Simulation summary

r²SCAN gives a neutral N vacancy in In$_3$NSb$_2$ in I$\bar{4}$m2 (30 atoms/cell) a density of states within about 0.4 eV of the Fermi energy of 0.271 states/eV per atom.

HSE gives a neutral In vacancy (site 1 of 2) in Zr$_{12}$In$_3$Ga in P4/mmm (32 atoms/cell) a density of states within about 0.4 eV of the Fermi energy of 0.766 states/eV per atom.

r²SCAN gives a neutral Ge-on-Pt antisite in Ba2Pt6GaGe in R-3m (30-atom cell, from the pure elements) an E$_f$ of 0.87 eV.

HSE gives the (010) surface plane of La$_2$NiGaSi$_2$ in Imm2 (film thickness 6.3 Å) (remark: doubtful: it includes the strain energy of another functional's geometry) an E$_{surf}$ of 1.42 J/m^2.

r²SCAN gives P substituting for O in a sheet of OsTlOCl4 (1 in 4) a WF of 6.57 eV.

HISS+SOC gives the (001) surface plane of Pb$_2$HgF$_6$ in Immm (film thickness 12.2 Å) a calculated band gap of 4.95 eV.

HSE gives the (11-20) surface of MnNiF6 in R-3 (7.4 Å film) a net magnetization of 0.62 Bohr magnetons per atom.

r²SCAN-L predicts that P substituting for O (site 4 of 8) in Hf3TiO8 in Pm (1 in 32) has a net spin magnetic moment per cell of 1 Bohr magnetons and a maximum local spin moment of 0.406 Bohr magnetons.

r²SCAN gives Be$_4$HfZr in C2/m a ρ of 6.340 g cm⁻³, a mean nearest-neighbor separation of 2.359 Å, a mean nearest-neighbour (NN) distance of hafnium for a coordination number of 12 of 2.709 Å and a mean nearest-neighbour (NN) distance of zirconium for a coordination number of 12 of 2.723 Å.

GGA-PBEsol predicts that Se substituting for O (site 4 of 7) in Ag2S2O7 in P-1 (3.57% Se) has a calculated maximum gap around the Fermi energy of 1.823 eV and a calculated E$_{gap}$ (HOMO-LUMO) of 1.823 eV.

r²SCAN predicts that InGa$_5$P$_3$Sb$_3$ in P1 has a lattice constant a of 4.151 Å, a b of 7.188 Å and a cell parameter along the c axis of 10.97 Å.

BEEF-vdW predicts that Pb substituting for Cu (site 1 of 2) in Cu3PSe4 in Pmn21 (1 in 12) (remark: doubtful: it includes the strain energy of another functional's geometry) has an energy of substitution of 0.45 eV.

HSE predicts that the (100) surface of SrIrSi in P4/nmm (10.2 Å film) has a WF of 3.19 eV.

GGA-PBEsol predicts that Ge substituting for Ga (site 1 of 2) in BaSrGa2Al2 in P4mm (1 in 8) has an energy of substitution of -0.11 eV.

HSE predicts that a neutral Cu vacancy (16-fold site) in ScCu5 in F-43m (48-atom cell, Cu-rich) (remark: doubtful: it includes the strain energy of another functional's geometry) has an E$_f$ of 1.35 eV.

TM gives the (11$\bar{2}$0) surface plane of BaLaNO in R3m (film thickness 9.4 Å) (remark: doubtful: it includes the strain energy of another functional's geometry) an E$_{surf}$ of 1.07 J/m^2.

HSE predicts that the (100) surface plane of K$_2$NaNbSe$_4$ in I$\bar{4}$2m (film thickness 15.9 Å) (remark: doubtful: the cells may differ in a second way, such as a distortion that only some of them made, so their differences needn't come from the stated change) has a distance between the top and bottom atomic planes of the slab of 15.20 Å and a separation of the closest pair of atoms of 2.388 Å.

r²SCAN gives AgHg$_2$InS$_4$ in Cm an enthalpy of formation of -0.39 eV atom⁻¹.

GGA-PBEsol predicts that a neutral Ni vacancy in Ca$_2$NiSn$_2$ in C2/m (pure-element reservoirs, 30-atom supercell) has an E$_f$ of 1.00 eV.

HSE gives Fe on the Co site in Co$_2$NiGa$_3$ in P4/mmm (1 in every 8 substituted) (remark: doubtful: it includes the strain energy of another functional's geometry) an energy of substitution of 1.13 eV.

optPBE-vdW predicts that a neutral Ca vacancy (next to 4 Ca and 12 Ni) in Ca$_3$LaNi$_8$ in R3m (36 atoms/cell) has a density of states within about 0.4 eV of the Fermi energy of 0.799 states/eV per atom.

r²SCAN predicts that Ba2Pt6GaAs in R-3m has an enthalpy of formation of -0.78 eV atom⁻¹.

r²SCAN predicts that the (010) surface of Cu2GeTe3 in Imm2 (18.8 Å film) has a calculated band gap of 0.00 eV.

r²SCAN+rVV10 predicts that the (010) surface plane of honeycomb Li$_2$IrO$_3$ (film thickness 8.4 Å) has an ionization energy of 5.50 eV.

r²SCAN predicts that W on the vanadium site in L12 VCo$_3$ (1 in every 8 substituted) has an energy of substitution of 0.60 eV.

r²SCAN gives Ni substituting for Co in Y2CoAg in P4/mmm (1 in 8) a density of states within about 0.4 eV of the Fermi energy of 0.606 states/eV per atom, a spin polarization P close to the Fermi level of 7.59 %, a net spin magnetic moment per cell of 5.893 Bohr magnetons and a maximum local spin moment of 1.414 Bohr magnetons.

r²SCAN gives V substituting for Zr in ZrNb3O6 in R-3 (1 in 4) (remark: doubtful: the moment doesn't fit the electron count, so bands are partly filled on this k-mesh) a calculated maximum gap around the Fermi energy of 0.602 eV and a calculated E$_{gap}$ (HOMO-LUMO) of 0.000 eV.

HSE predicts that Ta$_2$P in I4/mcm has a density of states within about 0.4 eV of the Fermi energy of 0.487 states/eV per atom.

vdW-DF-cx gives PdMoP$_2$ in P6$_3$/mmc a density of states within about 0.4 eV of the Fermi energy of 0.348 states/eV per atom.

GGA-PBEsol gives Sc$_3$Ir$_2$In$_3$ in P$\bar{6}$2m an atomic volume of 19.3 Å³/atom.

GGA-PBEsol predicts that MnPt$_5$Ni$_6$ in Cmmm has a lattice constant a of 3.746 Å, a b of 11.23 Å, a cell parameter along the c axis of 7.195 Å, a ρ of 15.18 g cm⁻³, a mean nearest-neighbor separation of 2.570 Å and a separation of the closest pair of atoms of 2.545 Å.

r²SCAN predicts that Ag on the Zn site (site 3 of 3) in SrZn$_{11}$ in I4$_1$/amd (1 in every 22 substituted) has a lattice constant a of 10.65 Å, a cell parameter along the c axis of 6.813 Å, a mean dopant–neighbour distance over the 10 closest atoms of 2.741 Å and a per-atom volume change ΔV/V$_0$ of 1.108 %.